bulk solid phase of MgF2 (P42/mnm), etch reaction MgF2(s) + 2 Hacac(g) → Mg(acac)2(g) + 2 HF(g) by rev-vdW-DF2//r2SCAN+rVV10 (remark: only r2SCAN+rVV10 has a lab check's verdict) → ΔE_rxn per atom removed (overall reaction) 2.48 eV
MoO(NH)Cl4(ad) → MoO(NH)Cl3(ad) + Cl(ad) on β-Mo2N(001) (Mo/N-terminated) by harmonic transition-state theory on r2SCAN+rVV10//rev-vdW-DF2 (remark: the same calculation in rev-vdW-DF2 missed its lab check on barriers) → log10 of the rate constant of the forward reaction in s⁻¹ at 200 °C 12.3, log10 of the rate constant of the forward reaction in s⁻¹ at 300 °C 12.3, log10 of the rate constant of the forward reaction in s⁻¹ at 400 °C 12.4, log10 k_b (s⁻¹ per site, unit coverages) at 300 °C -10.6
Ge(100)-p(2×2) (clean, buckled dimers), surface Ge atom (bonded to 3 Ge, and to Si of the adsorbate; 0.5 Å below the adsorbate-free surface's top heavy atom) beside reacted SiH2I2 (split into H2ISi (on Ge) and I (on Ge)), surface coverage 0.78 nm⁻² by HSE06 ΔSCF on r2SCAN+rVV10 geometries (remark: its lab check passed, but had no case like this; a 3p hole stands in for the 3d one; other products may be lower) → Ge 3d5/2 BE (vs. E_vac of the adsorbate-free surface, one-point calibration to experiment) 34.04 eV, Ge 3d5/2 binding energy shift relative to the substrate peak 0.22 eV
thermal ALD of MoSi2 on the Si-terminated (112) face of MoSi2 in its tetragonal structure (MoI4 pulse then SiH3Cl pulse), doses: 10 Pa for 2 s then 100 Pa for 10 s, with 5 s purges by a mean-field microkinetic model on RPBE//rev-vdW-DF2 (worse than guessing on published processes) (remark: this model missed its lab check; growth from the precursor alone may be false; some by-products' volatility is assumed; no growth of MoSi2; that may be false, as this functional puts deposition too far uphill) → net Mo growth per cycle at 100 °C 0.00 atoms/nm², net Si growth per cycle at 100 °C 0.00 atoms/nm²
SiMe3(NHSiMe3) adsorbed on diamond(100)-(2×1), with one H on each dimer atom, molecularly adsorbed at 0.99 per nm² by ωB97M-V//r2SCAN+rVV10 (remark: not checked against measurements) → electronic adsorption energy ΔE_ads, exothermic negative -0.69 eV
O vacancy near the amorphous-Al2O3/bixbyite-In2O3(001) interface, 1.2 Å into the amorphous Al2O3 from interface 1, total charge 0, reaction: the O vacancy + H2 → 2 H on its cations by HSE06 + transition-state theory with a kT/h prefactor (remark: one path at one site in one model; an end point may not be fully relaxed; more than one step, with one saddle converged; not checked against measurements) → log10 of the backward rate constant in s⁻¹, including ZPE correction, at 125 °C -1.2, log10 of the backward rate constant in s⁻¹, including ZPE correction, at 400 °C 4.8
InGaZnO4 (amorphous, low density, 4.75 g/cm³), O atom (bonded to 2 In, 1 Ga and 1 Zn; 2.71 Å from the defect) at an O vacancy holding one H (charge -1; as H on metal; the missing O was bonded to 2 In, 1 Ga and 1 Zn; nearest metals Ga at 1.7 Å, Zn at 2.6 Å, In at 2.6 Å, In at 3.0 Å and Zn at 3.4 Å) by r2SCAN meta-GGA (remark: not checked against measurements; a learned potential made the glass; it may ionize in a larger cell; metals trap two of the electrons, and in HSE06 such forms are almost never as stable as charge +1; includes a lasting rearrangement of the glass; without the cell's charged background, about 0.2 eV higher per unit of positive charge; with the core hole its sign may differ) → O 1s BE shift (initial state only) vs. mean O BE of the defect-free film 0.34 eV, initial-state contribution to the O 1s binding energy shift, referenced to the same atom with no defect present -0.30 eV
isolated system of one neutral lithium atom and one neutral bromine atom, for the lowest-energy unrestricted determinant found by scalar-relativistic r2SCAN (remark: spin-contaminated, so the true ground state's may differ) → N_α − N_β at R = 0.125 Å 0.00, N_α − N_β at R = 0.15 Å 0.00
aqueous cleavage of the Si-N bond of Si(NH2)2-NH in the ring Si(NH2)2NH(SiH2NH)2 (a cluster model of silicon nitride) by F⁻, 1 M etchant, 3 more waters treated explicitly, associative channel by PBE0-D3(BJ)/SMD//B3LYP-D4 (remark: this method missed its lab check) → Gibbs energy change ΔG for forming the prereaction complex from the separated reactants at 25 °C 23.0 kJ/mol, Gibbs free energy of the first intermediate (adduct) relative to the separated reactants at 25 °C 51.1 kJ/mol, Gibbs free energy change from the isolated reactants to the second transition state (hydrogen transfer) at 25 °C 70.5 kJ/mol, ΔG of the second intermediate vs. separated reactants (adduct, 25 °C) 69.1 kJ/mol, free energy of adduct intermediate IM3 with respect to the isolated reactants at 25 °C 70.0 kJ/mol, free energy of the third transition state (Si-N bond breaking) with respect to the isolated reactants at 25 °C 78.3 kJ/mol
aqueous cleavage of the Hf-O bond of Hf(OH)3-OTi(OH)3 (a cluster model of doped or mixed HfO2) by F⁻, 1 M etchant, 3 more waters treated explicitly, bond from the metal to the incoming group forms first by B3LYP-D4/C-PCM (remark: this method missed its lab check; the metal has fewer neighbors than in many solids, so may react far more easily than its film; the metal may hold too few waters; ωB97M-V's barriers on metals are below measured ones; forms with a further bridge, which can be much lower, were left out) → ΔG at 25 °C from the lower to the upper of the two points defining the ωB97M-V barrier 55.1 kJ/mol
CoAl (cobalt aluminide) (Pm-3m) by r2SCAN on rescaled PBEsol geometries (remark: not checked against measurements) → bulk ballistic conductance per unit area along [1-10] at 300 K 0.379 ×10¹⁵ S/m²
gaseous Si(NMe2)2(OMe), name: bis(dimethylamido)(methoxo)silicon by ωB97M-V without VV10//ωB97X-D3(BJ) → net dipole moment 0.96 D
single Ru adatom on the Cu_0.75Sb_0.25 top layer of Cu(111) by transition-state theory on PBEsol with r2SCAN+rVV10's prefactor (remark: not checked against measurements; the adatom is metastable, as it's lower once it enters or rearranges the surface; the added element's arrangement is assumed; the prefactor is assumed, and may be tenfold off) → per-path rate constant for adatom exchange with a surface atom at 25 °C 0.0066 s⁻¹, per-path rate constant for adatom exchange with a surface atom at 100 °C 5.6 s⁻¹, per-path rate constant for adatom exchange with a surface atom at 250 °C 12000 s⁻¹, per-path rate constant for adatom exchange with a surface atom at 400 °C 860000 s⁻¹
gaseous AsF2, name: arsenic difluoride by PBE0-D3(BJ)//ωB97X-D3(BJ) (remark: not checked against measurements) → IP_vert 9.32 eV, adiabatic ionization energy 9.15 eV, VEA 0.87 eV, AEA 1.07 eV, first VDE of the corresponding monoanion 1.25 eV
the reaction W(CH3)2* + O* → W(CH2)(CH3)* + OH* on W(110) by harmonic transition-state theory on rev-vdW-DF2 (remark: this method missed its lab check on barriers) → common logarithm of the rate constant of the forward reaction in s⁻¹ per site, at 200 °C and unit coverages -0.3, common logarithm of the rate constant of the forward reaction in s⁻¹ per site, at 300 °C and unit coverages 2.0, common logarithm of the rate constant of the forward reaction in s⁻¹ per site, at 400 °C and unit coverages 3.7, log10 k_b (s⁻¹ per site, unit coverages) at 300 °C 11.1
wurtzite AlN with Mg on 16.7% of the cation sites and Zr on 16.7% of the cation sites, (0001) film at +1% biaxial strain, one quasi-random Al32Mg8Zr8N48 cell by DFT-LDA (remark: not checked against measurements) → κ_⊥ (static, perpendicular to c, fixed strain) 9.95, static dielectric constant along c at fixed strain 14.35
gaseous InH3(SMe2), name: (dimethyl sulfide)trihydridoindium by ωB97M-V//ωB97X-D3(BJ) (remark: DFT may falsely share the charge between the ion's pieces) → cation ΔE_relax (neutral geometry → loosely bound fragments) -1.38 eV
β-silicon nitride, complex of a Hf atom occupying a Si lattice site and a C atom occupying a Si lattice site (Hf_Si–C_Si), charge +1, C1 symmetry, local vibrational mode: the 2nd highest of 3 by r2SCAN meta-GGA → harmonic frequency 1285 1/cm, harmonic frequency with ¹³C substituted for ¹²C at the defect C atom 1254 1/cm
MoB (molybdenum monoboride) (I41/amd), at the r2SCAN equilibrium geometry by r2SCAN with spin–orbit coupling + Boltzmann transport with a constant mean free path (remark: the same calculation in r2SCAN missed its lab check) → ordinary low-field Hall coefficient R_H for B ∥ a at 295 K (negative for electrons) -1.44 ×10⁻¹⁰ m³/C, low-field ordinary Hall coefficient R_H at 295 K for B ∥ c -0.754 ×10⁻¹⁰ m³/C, directional mean of the ordinary Hall coefficient for ω_cτ ≪ 1 at 295 K (R_H < 0 for electrons) -1.21 ×10⁻¹⁰ m³/C
Al2O3/cation-terminated In0.5Ga0.5As(001), As atom (bonded to 2 Ga at 2.52 to 2.58 Å and 2 In at 2.59 to 2.63 Å; 2.0 Å into the In0.5Ga0.5As from the interface) in a stack by r2SCAN ΔSCF on HSE06 geometries (remark: atoms' shifts narrowly missed their lab check; one small model of the interface; the alloy is an ordered stand-in) → As 3d binding energy shift relative to the average inside the In0.5Ga0.5As layer 0.15 eV
unsupported (100) thin film of brookite-phase TiO2 with 6 cation layers, Miller indices referred to a 9.2 × 5.4 × 5.1 Å cell, 1 H2O adsorbed per 28 Å² surface cell on each side by HSE06 on r2SCAN+rVV10 geometries (remark: not checked against measurements; these methods wrongly put other TiO2 phases below rutile) → energy above the bulk rutile polymorph (P42/mnm) plus free H2O at 0 K 54.4 meV per cation, energy of the parent bulk crystal relative to bulk rutile (P42/mnm) -41.7 meV per cation
methylated silica glass (SiCOH) with three Si atoms for every two methyl groups (simulation cell Si27C18O45H54), one Xe atom by transition-state theory on r2SCAN+rVV10 (remark: not checked against measurements; the glass is a bond-switching model; uncertain by an order of magnitude or more; a real film may be far more permeable; in some cells the top is approximate, as no saddle converged, or one of the path's saddles is unconfirmed, so the barrier may be too low, or a lower path may be missing) → log10 P (P in mol m⁻¹ s⁻¹ Pa⁻¹, dilute gas, 25 °C, median of 5 cells) -21.3, log10 P (P in mol m⁻¹ s⁻¹ Pa⁻¹, dilute gas, 200 °C, median of 5 cells) -18.6, log10 P (P in mol m⁻¹ s⁻¹ Pa⁻¹, dilute gas, 400 °C, median of 5 cells) -17.2
gas-phase dissociative electron attachment e⁻ + tBuBr → CH3CBr(CH2)CH3⁻ (as loosely held pieces) + H, parent molecule: tert-butyl bromide by PBE0-D3(BJ)//ωB97X-D3(BJ) (remark: not checked against measurements) → minimum energy thermochemically required for the reaction at 0 K 0.92 eV
ZnO (zinc(II) oxide), complex of interstitial H and a N atom occupying an O lattice site (H_i–N_O), charge +1, spin 1/2, about Cs symmetry, nucleus: Zn with 3 O at 1.96 to 1.98 Å and 1 N at 1.98 Å, 1.98 Å from the atom with the most spin, mean of 2 alike by DD-PBE0 on HSE06 geometries (remark: the isotropic part lacks core polarization) → a_iso(⁶⁷Zn) -21.3 MHz, Zn-67 anisotropic HFCC A_dip (A∥ = A_iso + 2A_dip) -2.17 MHz
polar Pca2₁ Hf0.5Zr0.5O2 containing La on 6.25% of cation sites together with compensating O-site vacancies on 1.56% of O sites, (111) layer under equibiaxial strain of +2%, one Hf15Zr15La2O63 special quasi-random cell, domain-wall-free switching through Pbcm with oxygen displaced across the cation layers by DFT (PBEsol) (remark: the same calculation in r2SCAN+rVV10 missed its lab check; real films switch at far lower fields) → intrinsic coercive field for forward switching, from the steepest slope of the energy path 17.8 MV/cm, homogeneous-switching coercive field from the path's steepest slope, backward 16.5 MV/cm
AlCl3 on the 2×1 reconstructed Si(100) surface terminated by one Cl per dimer atom, molecularly adsorbed at 0.85 per nm² by RPA+rSE@PBEsol//r2SCAN+rVV10 (remark: not checked against measurements; counts from the monomer, though the vapour can be largely dimers) → electronic adsorption energy ΔE_ads, exothermic negative -0.48 eV
hydrogenated amorphous silicon nitride (a-SiN:H, 20 at.% H, Si44N62H26 supercell), reaction Si-N + CH3OH → Si-OCH3 + H-N of one molecule with one Si-N bond, at one 1.79 Å bond picked for a low transition state and for a low product, with the attacked Si bonded to 1 H and 3 N, and the leaving N to 1 H and 2 Si at angles of 109° and 136° to the bond by r2SCAN+rVV10 (remark: this method missed its lab check on reaction energies; the glass is a bond-switching model; the molecule falls apart with next to no barrier; includes a lasting rearrangement of the glass) → reaction free energy (25 °C, 1 bar of each gas) -0.66 eV, reaction free energy (400 °C, 1 bar of each gas) 0.03 eV, reaction free energy (900 °C, 1 bar of each gas) 0.91 eV
dimerized (100) surface of Si0.5Ge0.5 with (2×1) periodicity and one hydrogen atom adsorbed on each dimer atom, N atom (in C2H6N; bonded to 2 C, and to Si of the surface) of reacted Sn(NMe2)4 (split into C6H18N3Sn (on Ge) and C2H6N (on Si)), surface coverage 0.82 nm⁻² by r2SCAN ΔSCF on r2SCAN+rVV10 geometries (remark: its lab check passed, but had no case like this; one random arrangement of the alloy; other products may be lower) → N 1s BE (vs. E_vac of the adsorbate-free surface, one-point calibration to experiment) 402.79 eV
ZnSe (zinc(II) selenide), interstitial Na (Na_i) by DD-RSH-CAM + a hydrogenic model with r2SCAN's band mass (remark: a lower state may be missing; this method missed its lab check) → (+/0) charge transition level above the VBM 3.06 eV, (+/0) charge transition level below the CBM 0.02 eV
aqueous reaction between Si(OH)3(N(CH3)2) and H2O yielding CH3(NHCH3) plus Si(OH)4, 1 molar in pure water, molecules treated as undissociated, explicit solvent omitted by PBE0-D3(BJ)/SMD//B3LYP-D4 (remark: checked against only a few measurements) → Gibbs free energy of reaction at 25 °C -60.9 kJ/mol
polar orthorhombic (Pca21) HfO2 with Se on 6.25% of the anion sites, σ = 0, Hf32O60Se4 cell, uniform +P → tetragonal → −P switching by r2SCAN+rVV10 (remark: not checked against measurements; the tetragonal structure is no minimum here, so the path may pass by others) → ferroelectric switching energy barrier 135.2 meV per formula unit, E_reversed − E_initial (dopants fixed in place) 0.0 meV per formula unit, spontaneous polarization P_s (half the switched charge along c) 67.1 μC/cm2
gaseous Ir(NH2), name: amidoiridium by B2GP-PLYP-D3(BJ)//ωB97X-D3(BJ) (remark: the singlet is spin-contaminated, so the true gap is probably about twice this) → singlet–triplet electronic energy gap (E_S − E_T) 0.30 eV